First-principles data

[ωB97M(2)//PBE0-D3(BJ)] gas-phase reaction SiH2Cl2 → SiHCl + HCl (remark: not checked against measurements): one-step enthalpy of the transition state relative to the reactants at 298 K = 303.0 kJ mol⁻¹
[CCSD(T)//PBE0-D3(BJ)] gas-phase reaction Ge2H6 + H2O → GeH2(GeH3)(OH) + H2 (remark: not checked against measurements; the barrier from the reactants' complex may be much higher): one-step barrier height in enthalpy at 298 K with respect to the free reactants = 210.7 kJ mol⁻¹